First-principles data

According to PBEsol, WRuIr2 (Amm2) has a bulk modulus B0 of 376 GPa.

At the r2SCAN+D3(BJ) level, scheelite scandium orthovanadate ((001) plane strained biaxially by +0.75%) shows an ε(0) of 22.1.

According to r2SCAN, Ga5AlN6 (C222) has a ΔEf of -0.81 eV/atom.

According to r2SCAN, InGa3TiSb5 (R3m) (in the InGa3AlSb5 lattice) has an electronic density of states near the Fermi level (within about 0.2 eV) of 0.241 states/eV per atom, a DOS spin polarization near EF of 95.71 % and a largest atomic spin magnetic moment of 0.946 μ_B.

At the v2-sregTM level, Tl4BiSb3 (I4/mmm) (in the In4BiSb3 lattice) shows an electronic density of states near the Fermi level (within about 0.2 eV) of 0.488 states/eV per atom.

At the r2SCAN level, calcium titanium trioxide (Imma) shows a unit-cell edge length a of 5.422 Å, a unit cell dimension b of 7.601 Å, a unit-cell parameter c of 5.431 Å, a ρ of 4.034 g/cc, a nearest-neighbor distance averaged over all atoms of 2.025 Å and an average distance d_avg from Ca to the 5 nearest atoms of 2.412 Å. In the lab, CaTiO3 (Pnma) shows a density of 4.1 g/cm³ (293 K).

According to SCAN+rVV10, AsSb3STe5 (R3m) has a V/N of 29.6 A^3/atom.

According to HSE06, VPd2Cu (P4/mmm) has a single-crystal elastic constant C13 of 138.4 GPa, a single-crystal elastic constant C33 of 235.1 GPa, a single-crystal elastic constant C44 of 93.45 GPa, a Voigt-Reuss-Hill Poisson ratio ν_VRH of 0.329, a polycrystalline longitudinal sound velocity of 5.189 km s⁻¹ and a polycrystalline transverse sound velocity of 2.617 km s⁻¹.

According to r2SCAN+D3(BJ), ordered BiSBr0.5I0.25Cl0.25 (Fmm2) has a ΔEf of -0.71 eV/atom.

At the r2SCAN0 level, RbGaGe (P6_3/mmc) shows a computed minimum direct energy gap of 1.621 eV.

At the HSE06 level, BaAs (P-62m) shows a computed minimum direct energy gap of 1.139 eV.

According to HSE06, LiZn2GaS4 (I-42m) has a computed minimum direct energy gap of 3.714 eV and a harmonic average of the effective mass of holes over crystal directions of 0.583 mₑ.

At the HSE06 level, BeZn4S3Te2 (R3m) ((10-10) plane strained biaxially by +1%) shows a lowest ω_opt(Γ) (< 0 if imaginary) of 35.85 cm^-1.

According to HSE12s, wurtzite magnesium telluride ((0001) plane strained biaxially by +1.5%) has a computed minimum direct energy gap of 3.155 eV, a strain energy of 3.042 meV per atom and an average in-plane normal stress (+ tensile, − compressive) of 0.969 GPa. In experiments on unstrained MgTe (β, wurtzite, P63mc), the band gap is 3.49 eV (direct).

At the r2SCAN-L level, MgLaYAl (F-43m) shows a ΔEf of -0.30 eV/atom.

At the PET-OMat-S (machine-learned potential) level, Pb3MgS2Se2 (R3m) shows a lowest ω_opt(Γ) (< 0 if imaginary) of 35.99 cm^-1.

At the HSE06 level, Sc3CoAl3Sn2 (P-62m) shows a ΔEf of -0.59 eV/atom.

According to PBEsol, ordered ZnS0.25Se0.75 (P-43m) (2 GPa) has a lowest ω_opt(Γ) (< 0 if imaginary) of 60.60 cm^-1, a κl,avg (300 K) of 17.98 W/(m K) and a κl,avg (300 K, no isotope scattering) of 18.73 W/(m K).

At the PBEsol level, Ga2AlBP4 (Amm2) (-4.5% uniaxial strain along [010], other dimensions held) (remark: doubtful) shows an average electronic part of the relative permittivity of 10.53 and a n∞ (orientational average) of 3.245.

According to r2SCAN+D3(BJ), ordered ReS0.75Se1.25 (P3m1) (remark: doubtful: a missing or small moment may come from starting with too little spin, or none; without LO-TO splitting) has a maximum zone-center phonon frequency (no LO-TO splitting) of 369 cm^-1.

At the PBEsol level, AgAlSiS4 (I-4) ((001) plane strained biaxially by +0.5%) shows a strain energy of 0.119 meV per atom and an average in-plane normal stress (+ tensile, − compressive) of 0.178 GPa.

According to r2SCAN, RuNiAl2 (Fm-3m) has an electronic density of states near the Fermi level (within about 0.2 eV) of 0.378 states/eV per atom, a mean Fermi speed of 4.478 10⁵ m/s, a free-carrier plasma energy averaged over all directions of 4.860 eV and a (ρλ)_avg over directions of 13.30 10⁻¹⁶ Ω m².

According to rVV10, CaMnCl6 (C2) (remark: doubtful) has a harmonic average of the effective mass of holes over crystal directions of 2.594 mₑ.

At the PBEsol level, Sr4SbTe2Cl (I4/mmm) ((100) plane strained biaxially by +2.4%) shows a lowest ω_opt(Γ) (< 0 if imaginary) of -34.99 cm^-1.